Simulation summary

reaction of adsorbed Al(CH3)3 with adsorbed RuCl2(CO)3 to form adsorbed Al(CH3)3Cl and RuCl(CO)3 on Ru(0001) / harmonic transition-state theory on r²SCAN+rVV10//rev-vdW-DF2 (remark: the same calculation in rev-vdW-DF2 missed its lab check on barriers; only an estimate, as no saddle converged; further bonds break past the saddle) / log10 of the forward rate constant in s⁻¹ (200 °C, per site at unit coverages): 5.5 / log10 of the forward rate constant in s⁻¹ (300 °C, per site at unit coverages): 6.6 / log10 of the forward rate constant in s⁻¹ (400 °C, per site at unit coverages): 7.5